WC predicts that silver aluminum disulfide (AgAlS2) in R-3m, no. 166 (ε_biax = +2% in the (0001) plane) has an E_strain of 6.308 meV atom⁻¹ and an average of the two in-plane principal stresses (tension taken as positive) of 2.461 GPa.
MACE-MPA-0 (machine-learned potential) predicts that Ba5Bi2OTe in P4/mmm, no. 123 has a ΔE_f of -1.5 eV/atom.
N12-SX predicts that Na4RaP2 in R-3m (-2% uniaxial strain along [1-100]) has an atomic volume of 25 Å³ per atom.
r²SCAN predicts that Ni2Cu3Al3 in P-62m, no. 189 has an atomic volume of 12 Å³ per atom.
PET-OMat-S (machine-learned potential) gives SrPdZnAl2 in I4mm, no. 107 (remark: without LO-TO splitting) an ω_max(Γ) of 267 1/cm.
PBE0+SOC gives BiGaF6 in R-3 (-1% biaxial strain in the (11-20) plane) a minimum optical phonon frequency ω_min at the Γ point (imaginary modes negative) of 83.33 1/cm.
HISS predicts that Cu3AlS4 in I-42m (+2.25% uniaxial strain along [001], other dimensions held) has a theoretical band gap E_g of 0.0 eV.
PBEsol gives CaAuCuSi2 in I-4m2, no. 119 (lattice fixed to that of CaNiCuSi2) an electronic density of states near the Fermi level (within about 0.2 eV) of 0.262 states/eV per atom, a free-carrier plasma energy averaged over all directions of 5.806 eV, an intraband plasma energy for polarisation parallel to the basal plane of 5.565 eV, an ω_p ∥ c of 6.260 eV, a ρ × λ (directional average) of 13.20 10⁻¹⁶ Ω m² and a ρλ figure of merit for basal-plane transport of 14.52 10⁻¹⁶ Ω m².
rVV10 predicts that TiWS2Se2 in Cm has an atomic volume of 20 Å³ per atom.
r²SCAN gives WMoSi2C4 in P3m1, no. 156 a ΔE_f of 0.1 eV/atom.
HSE06 gives barium zincate (BaZnO2) in P3_121, no. 152 (-2% strain applied along the [1-100] axis) a minimum optical phonon frequency ω_min at the Γ point (imaginary modes negative) of 70.12 1/cm.
optB86b-vdW predicts that In2Ga2N3As in Pmm2, no. 25 has an electronic density of states near the Fermi level (within about 0.2 eV) of 0.109 states/eV per atom.